We ran WC on ZrSiC2 (P3m1, trigonal) and found that its direction-averaged hole mass mh (harmonic mean) is 0.337 mₑ.